DFT results

With r2SCAN+D3(BJ), we obtain for AlInB6N4P4 [Pm] an average volume per atom of 13.3 Å³ per atom.
Calculations on monoclinic GeSi$_{2}$N$_{4}$ [P2$_{1}$/m] with DFT (PBE) yield a calculated minimum vertical band gap of 3.620 eV.